Crystal & Case & Method & Remark & Result \\
\hline
hydroxylated monoclinic HfO2(-111), with 2.3 terminal OH and 2.3 bridging OH per nm² & O atom (in C3H9HfNO; bonded to H and Hf, and to Hf of the surface) of the adsorbed product of the step (O)2Hf(NEtMe)2* + H2O → (O)2Hf(NEtMe)(OH)* + HNEtMe (earlier: Hf(NEtMe)4 binds at O-H and loses NEtMe as HNEtMe, then the grafted group loses NEtMe as HNEtMe to another O-H), coverage 0.76 per nm² & r2SCAN ΔSCF on r2SCAN+rVV10 geometries & its lab check passed, but had no case like this; the product may have lower forms & O 1s core-level binding energy (CLBE, from the surface's pre-adsorption vacuum level, aligned to one measured peak) 536.63 eV; oxygen 1s core-electron binding energy shift (ΔCEBE) from the same level in the substrate 1.43 eV; ΔBE_initial(O 1s) vs. substrate peak 0.32 eV; final-state (screening) contribution to the O 1s binding energy shift from the substrate line 1.11 eV \\
α-cristobalite SiO2(101) with 4.9 single silanols per nm² & surface O atom (bonded to H and Si, and to Nb of the adsorbate; donating an H bond to O; level with the adsorbate-free surface's top heavy atom) beside intact adsorbed Nb(OEt)5, coverage 0.61 per nm² & HSE06 ΔSCF on r2SCAN+rVV10 geometries & its lab check passed, but had no case like this & O 1s core-level binding energy (CLBE, from the surface's pre-adsorption vacuum level, aligned to one measured peak) 538.82 eV; oxygen 1s core-electron binding energy shift (ΔCEBE) from the same level in the substrate 0.87 eV \\
hydroxylated α-Al2O3(0001), with 15.3 bridging OH per nm² & surface O atom (bonded to Al, and to Mo of the adsorbate; 0.6 Å above the adsorbate-free surface's top heavy atom) beside the adsorbed product of the step O-H* + MoF6 → O-MoF5* + HF, coverage 0.73 per nm² & r2SCAN ΔSCF on r2SCAN+rVV10 geometries & its lab check passed, but had no case like this; the product may have lower forms; less sure, as electrons probably drifted into a level that the hole pulls down & O 1s core-level binding energy (CLBE, from the surface's pre-adsorption vacuum level, aligned to one measured peak) 536.00 eV; oxygen 1s core-electron binding energy shift (ΔCEBE) from the same level in the substrate 1.76 eV; final-state (screening) contribution to the O 1s binding energy shift from the substrate line -0.92 eV \\
Si$_{0.5}$Ge$_{0.5}$(100)(2×1) surface with one hydrogen atom bonded to each end of every dimer & O atom (bonded to O, and to Si of the surface; one of 2 alike) of intact adsorbed O3, at a coverage of 0.82/nm² & HSE06 ΔSCF on r2SCAN+rVV10 geometries & one random arrangement of the alloy; at best metastable, as a reacted form is lower; a bond of the surface opens; less sure, as electrons probably drifted into a level that the hole pulls down & O 1s core-level binding energy (CLBE, from the surface's pre-adsorption vacuum level, aligned to one measured peak) 537.11 eV \\
amorphous InGaZnO$_4$ surface with OH at an areal density of 6.9 nm⁻² & surface O atom (bonded to H and Ga, and to Ga of the adsorbate; donating an H bond to O; 0.2 Å below the adsorbate-free surface's top heavy atom) beside intact adsorbed GaCl3, at a coverage of 0.86/nm² & HSE06 ΔSCF on r2SCAN+rVV10 geometries & its lab check passed, but had no case like this; one small patch, and a learned potential made the glass; the surface is metastable, as it has a lower form; at best metastable, as a reacted form is lower & O 1s core-level binding energy (CLBE, from the surface's pre-adsorption vacuum level, aligned to one measured peak) 537.67 eV; oxygen 1s core-electron binding energy shift (ΔCEBE) from the same level in the substrate 3.14 eV \\
TiN(111) covered by 2/3 ML O + 1/3 ML OH, both on the N sites that continue the bulk lattice & O atom (bonded to C, and to Ti of the surface; accepting an H bond from O) of intact adsorbed hexafluoroacetylacetone (enol), at a coverage of 1.08/nm² & RPBE ΔSCF on r2SCAN+rVV10 geometries & its lab check passed, but had no case like this; an idealized termination; a bond of the surface opens & oxygen 1s electron binding energy below the Fermi level after calibration against a single experimental peak 531.45 eV \\